Computed values

Calculations on the reaction Ti(N(CH3)2)2(Cp)* → Ti(N(CH3)2)2* + (Cp)* on Si-terminated C49-TiSi2(021) (axes a < c < b) with r2SCAN+rVV10//rev-vdW-DF2 (remark: this method puts whole depositions too far uphill) yield an energy of reaction with all species adsorbed separately of 0.35 eV.
With r2SCAN+rVV10//rev-vdW-DF2, we obtain for the reaction MoCp(CO)2(NO)* → Mo(CO)2(NO)* + (Cp)* on Mo(110) precovered with 11.4 H per nm² (surface cell area 1.75 nm²) (remark: the same calculation in rev-vdW-DF2 missed its lab check on clean surfaces' barriers; an adsorbed state may be short-lived; DFT didn't follow the whole path) an activation energy from the adsorbed reactant of 4.64 eV.
With hybrid DFT (HSE06), we obtain for Sn-site Sr in rutile tin(IV) oxide a ZPL energy for electron capture by the -1 charge state of 1.73 eV, a dFC (electron capture, initial charge state -1) of 1.32 eV, a mean energy of the phonons coupled to electron capture by a center of charge -1 of 48 meV, a lower bound on the Huang–Rhys factor S for electron capture in charge state -1 of 27.3 and a classical electron capture barrier ΔEb (initial charge -1) of 0.03 eV.
Calculations on the elementary step CH3CCH2* + * → CH2CCH2* + H* on Cu(111) with rev-vdW-DF2 yield a transition-state C–H bond length for the bond being broken of 1.72 Å, a ν‡ (magnitude of the imaginary frequency, fixed slab) of 992 cm-1, a Bader charge on the adsorbate in the transition state (net) of -0.53 e and a zero-point energy contribution to the forward activation barrier of -0.17 eV.
Calculations on gaseous As(OMe)3 (name: trimethoxyarsine) with PBE0-D3(BJ)//ωB97X-D3(BJ) (remark: not checked against measurements; the ion is at best metastable) yield an EA (adiabatic) of -0.20 eV and a vertical detachment energy (VDE) of the anion of 1.85 eV.
With rev-vdW-DF2, we obtain for SiI2N(C(CH3)(NCH3))(CH3) on CoSi2(110) with mixed Co–Si termination (remark: some starts fell apart, so it may be short-lived) a N-Si bond length of the adsorbed species of 1.86 Å and a maximum Si–I bond distance in the adsorbate of 2.75 Å.
Calculations on the gas-phase reaction Nb(NH2)5 → Nb(NH2)4 + NH2 with a collision-limit estimate on ωB97M-V//PBE0-D3(BJ) (remark: not checked against measurements) yield a log₁₀ of the upper-bound high-pressure-limit rate coefficient in s⁻¹ at 200 °C of -10.8, a log₁₀ of the upper-bound high-pressure-limit rate coefficient in s⁻¹ at 300 °C of -5.7 and a log₁₀ of the upper-bound high-pressure-limit rate coefficient in s⁻¹ at 400 °C of -2.2.
With PBEsol on r2SCAN geometries, we obtain for Mg dissolved in tungsten silicide (WSi2) (#139) (chemical potentials bounded by the elemental phases or spontaneous vacancy formation, competing compounds not considered) (remark: not checked against measurements; may not be converged with the cell's size; this route is in doubt) an equilibrium activation energy for diffusion by the interstitial mechanism, relative to its most stable site (W-rich limit) of 8.59 eV and an equilibrium activation energy for diffusion by the interstitial mechanism, relative to its most stable site (Si-rich limit) of 7.92 eV.
Calculations on the gas-phase ion-pair formation e⁻ + ZnH(hmds) → Zn(hmds)⁺ + H⁻ + e⁻ (hmds: bis(trimethylsilyl)amido) with PBE0-D3(BJ)//ωB97X-D3(BJ) (remark: not checked against measurements) yield a thermochemical threshold at 0 K of 10.00 eV.
With ωB97X-D3(BJ), we obtain for the bimolecular gas-phase insertion step SiCl2 + SiCl(CH3)3 → CH3SiCl(CH3)SiCl2CH3 a d(Si-C) for the reacting bond of reactant 1 of 1.86 Å, a Mayer bond order of the reacting Si-C bond in the first reactant of 1.15 and a Si partial charge in the first reactant (Hirshfeld scheme) of 0.39 e.
Calculations on the reaction HiPr-amd* → iPr-amd* + H* on Ni/Si-terminated NiSi(111) (HiPr-amd: N,N'-diisopropylacetamidine, iPr-amd: N,N'-diisopropylacetamidinate) with harmonic transition-state theory on optB88-vdW//rev-vdW-DF2 (remark: the same calculation in rev-vdW-DF2 missed its lab check on barriers) yield a log10(k1/s⁻¹), forward step, T = 200 °C of 8.0, a log10(k1/s⁻¹), forward step, T = 300 °C of 8.9, a log10(k1/s⁻¹), forward step, T = 400 °C of 9.5, a log10 of the reverse rate coefficient in s⁻¹ per surface site at 300 °C, for unit coverages of the reacting species of 3.5 and a common logarithm of the reaction probability per molecule striking the surface from the gas at 300 °C of 0.0.
Calculations on a single water molecule incorporated molecularly or as two hydroxyl groups in amorphous indium gallium zinc oxide (In:Ga:Zn = 2:1:3) (at a site beside a void where it rests at charge 0 as two hydroxyls, with O bonded to Ga at 2.02 Å, In at 2.12 Å, and O bonded to Ga at 1.89 Å, Zn at 2.06 Å, In at 2.43 Å) with hybrid DFT (HSE06) (remark: a learned potential made the glass; not checked against measurements, and a related check on crystals missed; one site in one model) yield an energy change on splitting the molecule into two hydroxyl groups of -0.54 eV.